12-formula-unit anatase TiO2 cell containing 2 Lu_Ti and 1 oxygen vacancy (V_O), stress-free P1 structure, lowest-energy arrangement identified, parent anatase axes, a ≤ b by DFT (LDA) (remark: the same calculation in r2SCAN+rVV10 missed its lab check) → soft-mode frequency along a 257 cm-1, soft-mode frequency along b 86 cm-1, soft-mode frequency along c 373 cm-1, soft-mode share of the ionic permittivity along a 0.10, soft-mode share of the ionic permittivity along b 0.19, soft-mode share of the ionic permittivity along c 0.12
Ca-substituted rutile TiO2 (8-f.u. supercell, 1 Ca_Ti, 1 oxygen vacancy), lowest-energy arrangement identified, zero stress, space group Cm (No. 8), axes of the ideal rutile cell with a ≤ b by r2SCAN+rVV10 (remark: this method missed its lab check; undoped rutile TiO2 comes out much too soft) → soft-mode frequency along a 226 cm-1, soft-mode frequency along b 226 cm-1, soft-mode frequency along c 246 cm-1, soft-mode share of the ionic permittivity along a 0.10, soft-mode share of the ionic permittivity along b 0.10, soft-mode share of the ionic permittivity along c 0.18
superlattice of alternating (111) layers of perovskite SrTiO3 and SrHfO3, period of 1 + 1 cation planes, relaxed to zero stress, P21/c, pseudocubic frame with a ≤ b ≤ c by DFT (LDA) (remark: the same calculation in r2SCAN+rVV10 missed its lab check; omits the quantum motion that keeps real SrTiO3 non-polar) → soft-mode frequency along a 140 cm-1, soft-mode frequency along b 125 cm-1, soft-mode frequency along c 125 cm-1, soft-mode share of the ionic permittivity along a 0.24, soft-mode share of the ionic permittivity along b 0.10, soft-mode share of the ionic permittivity along c 0.10
rutile TiO2 supercell (8 formula units) with 1 Hf substituting for Ti, (101) film commensurately strained to IrO2, P-1 symmetry, axes in the ideal rutile setting by r2SCAN+rVV10 (remark: this method missed its lab check; for one orientation of the dopants; r2SCAN+rVV10 missed a lab check of how strain shifts anatase's soft mode; undoped rutile TiO2 comes out much too soft) → soft-mode frequency along a 46 cm-1, soft-mode frequency along b 46 cm-1, soft-mode frequency along c 46 cm-1, soft-mode share of the ionic permittivity along a 0.52, soft-mode share of the ionic permittivity along b 0.40, soft-mode share of the ionic permittivity along c 0.19
rutile TiO2, (111) film at +0.5% biaxial strain, space group C2/c, the ideal rutile cell's axes a ≤ b by r2SCAN+rVV10 (remark: this method missed its lab check; its symmetry isn't settled; r2SCAN+rVV10 missed a lab check of how strain shifts anatase's soft mode; undoped rutile TiO2 comes out much too soft) → soft-mode frequency along a 93 cm-1, soft-mode frequency along b 93 cm-1, soft-mode frequency along c 93 cm-1, soft-mode share of the ionic permittivity along a 0.19, soft-mode share of the ionic permittivity along b 0.19, soft-mode share of the ionic permittivity along c 0.75
NaTaO3 perovskite, stress-free Pnma crystal, a ≤ b ≤ c along the pseudocubic cell edges by r2SCAN+rVV10 (remark: this method missed its lab check; the soft mode is very sensitive to the pseudopotentials) → soft-mode frequency along a 91 cm-1, soft-mode frequency along b 91 cm-1, soft-mode frequency along c 111 cm-1, soft-mode share of the ionic permittivity along a 0.43, soft-mode share of the ionic permittivity along b 0.43, soft-mode share of the ionic permittivity along c 0.87
Ruddlesden-Popper Sr3Ti2O7 with 1 Hf for Ti in 2 formula units, stress-free, space group C2, the ideal Ruddlesden-Popper cell's axes a ≤ b by DFT-PBEsol (remark: the same calculation in r2SCAN+rVV10 missed its lab check; the cell is polar, so this may be a frozen ferroelectric's response; its symmetry isn't settled) → soft-mode frequency along a 17 cm-1, soft-mode frequency along b 17 cm-1, soft-mode frequency along c 207 cm-1, soft-mode share of the ionic permittivity along a 0.19, soft-mode share of the ionic permittivity along b 0.27, soft-mode share of the ionic permittivity along c 0.26
perovskite LaScO3, (001) film at -1% biaxial strain, space group P21/m, pseudocubic axes a ≤ b by DFT-PBEsol (remark: the same calculation in r2SCAN+rVV10 missed its lab check; r2SCAN+rVV10 missed a lab check of how strain shifts anatase's soft mode) → soft-mode frequency along a 161 cm-1, soft-mode frequency along b 139 cm-1, soft-mode frequency along c 161 cm-1, soft-mode share of the ionic permittivity along a 0.24, soft-mode share of the ionic permittivity along b 0.58, soft-mode share of the ionic permittivity along c 0.33
perovskite-type BaTiO3 in which calcium replaces 6 of the barium atoms in 8 formula units, single SQS, zero stress, space group P42mc, pseudocubic axes a ≤ b ≤ c by r2SCAN+rVV10 (remark: this method missed its lab check; the perovskite cell's tilts and polarity may come from its cation order; the cell is polar, so this may be a frozen ferroelectric's response) → soft-mode frequency along a 82 cm-1, soft-mode frequency along b 82 cm-1, soft-mode frequency along c 96 cm-1, soft-mode share of the ionic permittivity along a 0.71, soft-mode share of the ionic permittivity along b 0.71, soft-mode share of the ionic permittivity along c 0.24
TiO2/GeO2 superlattice (rutile phase, (110) stacking), 3 and 1 cation planes in turn, stress-free, space group Pmmm, the ideal rutile cell's axes a ≤ b by r2SCAN+rVV10 (remark: this method missed its lab check; undoped rutile TiO2 comes out much too soft) → soft-mode frequency along a 171 cm-1, soft-mode frequency along b 171 cm-1, soft-mode frequency along c 76 cm-1, soft-mode share of the ionic permittivity along a 0.44, soft-mode share of the ionic permittivity along b 0.44, soft-mode share of the ionic permittivity along c 0.13
perovskite SrTiO3 with 1 Zr for Ti in 4 formula units, (001) film clamped to the lattice of SrVO3, space group P4, pseudocubic axes a ≤ b by r2SCAN+rVV10 (remark: this method missed its lab check; for one orientation of the dopants; the cell is polar, so this may be a frozen ferroelectric's response; r2SCAN+rVV10 missed a lab check of how strain shifts anatase's soft mode; omits the quantum motion that keeps real SrTiO3 non-polar) → soft-mode frequency along a 150 cm-1, soft-mode frequency along b 150 cm-1, soft-mode frequency along c 155 cm-1, soft-mode share of the ionic permittivity along a 0.16, soft-mode share of the ionic permittivity along b 0.16, soft-mode share of the ionic permittivity along c 0.42
perovskite-type SrTiO3 in which zirconium replaces 1 of the titanium atoms in 4 formula units, stress-free, space group P1, pseudocubic axes a ≤ b ≤ c by r2SCAN+rVV10 (remark: this method missed its lab check; the cell is polar, so this may be a frozen ferroelectric's response; its symmetry isn't settled; omits the quantum motion that keeps real SrTiO3 non-polar) → soft-mode frequency along a 84 cm-1, soft-mode frequency along b 84 cm-1, soft-mode frequency along c 161 cm-1, soft-mode share of the ionic permittivity along a 0.50, soft-mode share of the ionic permittivity along b 0.41, soft-mode share of the ionic permittivity along c 0.19
rutile TiO2 supercell (8 formula units) with 4 Zr substituting for Ti, single SQS, zero stress, space group P1, ideal rutile axes with a ≤ b by DFT-PBEsol (remark: the same calculation in r2SCAN+rVV10 missed its lab check; the cell is polar, so this may be a frozen ferroelectric's response; undoped rutile TiO2 comes out much too soft) → soft-mode frequency along a 52 cm-1, soft-mode frequency along b 52 cm-1, soft-mode frequency along c 70 cm-1, soft-mode share of the ionic permittivity along a 0.50, soft-mode share of the ionic permittivity along b 0.44, soft-mode share of the ionic permittivity along c 0.49
Ruddlesden-Popper Ca3Zr2O7, stress-free, space group Cmc21, the ideal Ruddlesden-Popper cell's axes a ≤ b by r2SCAN+rVV10 (remark: this method missed its lab check) → soft-mode frequency along a 195 cm-1, soft-mode frequency along b 195 cm-1, soft-mode frequency along c 95 cm-1, soft-mode share of the ionic permittivity along a 0.13, soft-mode share of the ionic permittivity along b 0.13, soft-mode share of the ionic permittivity along c 0.14
rutile TiO2 with 2 Sc for Ti and 2 Sb for Ti in 8 formula units, lowest arrangement found, stress-free, space group C2/m, the ideal rutile cell's axes a ≤ b by DFT-PBEsol (remark: the same calculation in r2SCAN+rVV10 missed its lab check; undoped rutile TiO2 comes out much too soft) → soft-mode frequency along a 110 cm-1, soft-mode frequency along b 110 cm-1, soft-mode frequency along c 300 cm-1, soft-mode share of the ionic permittivity along a 0.12, soft-mode share of the ionic permittivity along b 0.12, soft-mode share of the ionic permittivity along c 0.10
TiO2/SiO2 superlattice (rutile phase, (110) stacking), 2 and 2 cation planes in turn, stress-free, space group Pmma, the ideal rutile cell's axes a ≤ b by r2SCAN+rVV10 (remark: this method missed its lab check; functionals disagree on whether it's polar; undoped rutile TiO2 comes out much too soft) → soft-mode frequency along a 187 cm-1, soft-mode frequency along b 187 cm-1, soft-mode frequency along c 40 cm-1, soft-mode share of the ionic permittivity along a 0.42, soft-mode share of the ionic permittivity along b 0.42, soft-mode share of the ionic permittivity along c 0.93
(Y, H) co-doped anatase TiO2 (1 Y_Ti + 1 H_i in 8 f.u.), stress-free P1 structure, lowest-energy arrangement identified, parent anatase axes, a ≤ b by r2SCAN+rVV10 (remark: this method missed its lab check; the cell is polar, so this may be a frozen ferroelectric's response) → soft-mode frequency along a 265 cm-1, soft-mode frequency along b 50 cm-1, soft-mode frequency along c 274 cm-1, soft-mode share of the ionic permittivity along a 0.17, soft-mode share of the ionic permittivity along b 0.40, soft-mode share of the ionic permittivity along c 0.15
Al-substituted rutile TiO2 (16-f.u. supercell, 2 Al_Ti, 1 oxygen vacancy), lowest-energy configuration found, (101) film strained 50% of the way to the MoO2 lattice, space group P1, ideal rutile axes by DFT-PBEsol (remark: the same calculation in r2SCAN+rVV10 missed its lab check; the rutile cell can't hold a distortion that may lower it; for one orientation of the dopants; the cell is polar, so this may be a frozen ferroelectric's response; r2SCAN+rVV10 missed a lab check of how strain shifts anatase's soft mode; undoped rutile TiO2 comes out much too soft) → soft-mode frequency along a 75 cm-1, soft-mode frequency along b 75 cm-1, soft-mode frequency along c 75 cm-1, soft-mode share of the ionic permittivity along a 0.27, soft-mode share of the ionic permittivity along b 0.42, soft-mode share of the ionic permittivity along c 0.40
perovskite-type SrTiO3 in which lanthanum replaces 2 of the strontium atoms and aluminum replaces 2 of the titanium atoms in 8 formula units, single SQS realization, lattice and atoms fully relaxed at zero pressure, Cm, axes a_pc ≤ b_pc ≤ c_pc by DFT-PBEsol (remark: the same calculation in r2SCAN+rVV10 missed its lab check; functionals disagree on whether it's polar; the cell is polar, so this may be a frozen ferroelectric's response; omits the quantum motion that keeps real SrTiO3 non-polar) → soft-mode frequency along a 64 cm-1, soft-mode frequency along b 92 cm-1, soft-mode frequency along c 92 cm-1, soft-mode share of the ionic permittivity along a 0.85, soft-mode share of the ionic permittivity along b 0.36, soft-mode share of the ionic permittivity along c 0.36
rutile TiO2 supercell (8 formula units) with 1 Ga and 1 Sb substituting for Ti atoms, lowest-energy atomic arrangement found, Imm2 after optimization at zero stress, referred to ideal rutile axes a ≤ b by r2SCAN+rVV10 (remark: this method missed its lab check; the cell is polar, so this may be a frozen ferroelectric's response; undoped rutile TiO2 comes out much too soft) → soft-mode frequency along a 46 cm-1, soft-mode frequency along b 46 cm-1, soft-mode frequency along c 105 cm-1, soft-mode share of the ionic permittivity along a 0.23, soft-mode share of the ionic permittivity along b 0.23, soft-mode share of the ionic permittivity along c 0.69
anatase TiO2 with 4 interstitial H and 1 Ti vacancy in 16 formula units, most stable ordering identified (P-4), optimized at zero stress, undistorted anatase axes labeled so that a ≤ b by r2SCAN+rVV10 (remark: this method missed its lab check) → soft-mode frequency along a 232 cm-1, soft-mode frequency along b 232 cm-1, soft-mode frequency along c 338 cm-1, soft-mode share of the ionic permittivity along a 0.17, soft-mode share of the ionic permittivity along b 0.17, soft-mode share of the ionic permittivity along c 0.66
rutile TiO2 supercell (8 formula units) with 1 Zr substituting for Ti, P1 phase, (110) film epitaxially constrained to the IrO2 lattice, ideal rutile frame with a ≤ b by DFT (LDA) (remark: the same calculation in r2SCAN+rVV10 missed its lab check; for one orientation of the dopants; the cell is polar, so this may be a frozen ferroelectric's response; r2SCAN+rVV10 missed a lab check of how strain shifts anatase's soft mode; undoped rutile TiO2 comes out much too soft) → soft-mode frequency along a 50 cm-1, soft-mode frequency along b 50 cm-1, soft-mode frequency along c 45 cm-1, soft-mode share of the ionic permittivity along a 0.24, soft-mode share of the ionic permittivity along b 0.16, soft-mode share of the ionic permittivity along c 0.51
rutile TiO2 with 2 Al for Ti and 1 O vacancy in 8 formula units, lowest arrangement found, (110) film at -1% biaxial strain, space group Cm, the ideal rutile cell's axes a ≤ b by DFT-PBEsol (remark: the same calculation in r2SCAN+rVV10 missed its lab check; the cell is polar, so this may be a frozen ferroelectric's response; r2SCAN+rVV10 missed a lab check of how strain shifts anatase's soft mode; undoped rutile TiO2 comes out much too soft) → soft-mode frequency along a 265 cm-1, soft-mode frequency along b 265 cm-1, soft-mode frequency along c 135 cm-1, soft-mode share of the ionic permittivity along a 0.16, soft-mode share of the ionic permittivity along b 0.16, soft-mode share of the ionic permittivity along c 0.11
(W + N)-doped rutile TiO2 (8-f.u. cell, 1 Ti replaced with W, 2 O replaced with N), lowest-energy arrangement identified, zero stress, space group Cm (No. 8), axes of the ideal rutile cell with a ≤ b by r2SCAN+rVV10 (remark: this method missed its lab check; the cell is polar, so this may be a frozen ferroelectric's response; undoped rutile TiO2 comes out much too soft) → soft-mode frequency along a 44 cm-1, soft-mode frequency along b 44 cm-1, soft-mode frequency along c 61 cm-1, soft-mode share of the ionic permittivity along a 0.41, soft-mode share of the ionic permittivity along b 0.41, soft-mode share of the ionic permittivity along c 0.22
perovskite CaTiO3 with 1 Mg for Ti and 2 La for Ca in 8 formula units, lowest arrangement found, stress-free, space group P1, pseudocubic axes a ≤ b ≤ c by DFT-PBEsol (remark: the same calculation in r2SCAN+rVV10 missed its lab check; the perovskite cell's tilts and polarity may come from its cation order; functionals disagree on how polar it is; the cell is polar, so this may be a frozen ferroelectric's response) → soft-mode frequency along a 79 cm-1, soft-mode frequency along b 132 cm-1, soft-mode frequency along c 87 cm-1, soft-mode share of the ionic permittivity along a 0.50, soft-mode share of the ionic permittivity along b 0.25, soft-mode share of the ionic permittivity along c 0.11
Dy-substituted rutile TiO2 (12-f.u. supercell, 2 Dy_Ti, 1 oxygen vacancy), most stable configuration found, cell and ions fully relaxed, P1 symmetry, ideal rutile axes (a ≤ b) by r2SCAN+rVV10 (remark: this method missed its lab check; the rutile cell is partly reconstructed; the rutile cell can't hold a distortion that may lower it; the cell is polar, so this may be a frozen ferroelectric's response; undoped rutile TiO2 comes out much too soft) → soft-mode frequency along a 38 cm-1, soft-mode frequency along b 38 cm-1, soft-mode frequency along c 93 cm-1, soft-mode share of the ionic permittivity along a 0.10, soft-mode share of the ionic permittivity along b 0.22, soft-mode share of the ionic permittivity along c 0.13
anatase-type TiO2 doped with 1 Ti-site Ba and 2 O-site F per 8 formula units, most stable ordering identified (P-42m), optimized at zero stress, undistorted anatase axes labeled so that a ≤ b by DFT (LDA) (remark: the same calculation in r2SCAN+rVV10 missed its lab check) → soft-mode frequency along a 65 cm-1, soft-mode frequency along b 65 cm-1, soft-mode frequency along c 248 cm-1, soft-mode share of the ionic permittivity along a 0.11, soft-mode share of the ionic permittivity along b 0.11, soft-mode share of the ionic permittivity along c 0.11
a (111) superlattice of perovskite SrTiO3 and LaScO3, 3 and 1 cation planes in turn, stress-free, space group P1, pseudocubic axes a ≤ b ≤ c by DFT (LDA) (remark: the same calculation in r2SCAN+rVV10 missed its lab check; the cell is polar, so this may be a frozen ferroelectric's response; omits the quantum motion that keeps real SrTiO3 non-polar) → soft-mode frequency along a 152 cm-1, soft-mode frequency along b 142 cm-1, soft-mode frequency along c 142 cm-1, soft-mode share of the ionic permittivity along a 0.30, soft-mode share of the ionic permittivity along b 0.11, soft-mode share of the ionic permittivity along c 0.10
perovskite-type SrTiO3 in which barium replaces 1 of the strontium atoms in 4 formula units, (111) film at +2% biaxial strain, space group Pm, pseudocubic axes a ≤ b ≤ c by r2SCAN+rVV10 (remark: this method missed its lab check; for one orientation of the dopants; the cell is polar, so this may be a frozen ferroelectric's response; r2SCAN+rVV10 missed a lab check of how strain shifts anatase's soft mode; omits the quantum motion that keeps real SrTiO3 non-polar) → soft-mode frequency along a 147 cm-1, soft-mode frequency along b 95 cm-1, soft-mode frequency along c 95 cm-1, soft-mode share of the ionic permittivity along a 0.17, soft-mode share of the ionic permittivity along b 0.16, soft-mode share of the ionic permittivity along c 0.16
Ruddlesden-Popper-type Sr4Ti3O10, (001) film at -1% biaxial strain, space group Cmce, the ideal Ruddlesden-Popper cell's axes a ≤ b by r2SCAN+rVV10 (remark: this method missed its lab check; r2SCAN+rVV10 missed a lab check of how strain shifts anatase's soft mode) → soft-mode frequency along a 115 cm-1, soft-mode frequency along b 115 cm-1, soft-mode frequency along c 188 cm-1, soft-mode share of the ionic permittivity along a 0.11, soft-mode share of the ionic permittivity along b 0.11, soft-mode share of the ionic permittivity along c 0.31
rutile TiO2 with 1 Be for Ti and 1 interstitial Be in 16 formula units, lowest arrangement found, stress-free, space group C2/m, the ideal rutile cell's axes a ≤ b by r2SCAN+rVV10 (remark: this method missed its lab check; the rutile cell is partly reconstructed; the rutile cell can't hold a distortion that may lower it; undoped rutile TiO2 comes out much too soft) → soft-mode frequency along a 174 cm-1, soft-mode frequency along b 134 cm-1, soft-mode frequency along c 92 cm-1, soft-mode share of the ionic permittivity along a 0.51, soft-mode share of the ionic permittivity along b 0.71, soft-mode share of the ionic permittivity along c 0.34
BaZrO3 perovskite, (001) film at +1% biaxial strain, space group Fmmm, pseudocubic axes a ≤ b by r2SCAN+rVV10 (remark: this method missed its lab check; its symmetry isn't settled; r2SCAN+rVV10 missed a lab check of how strain shifts anatase's soft mode) → soft-mode frequency along a 105 cm-1, soft-mode frequency along b 102 cm-1, soft-mode frequency along c 110 cm-1, soft-mode share of the ionic permittivity along a 0.59, soft-mode share of the ionic permittivity along b 0.61, soft-mode share of the ionic permittivity along c 0.48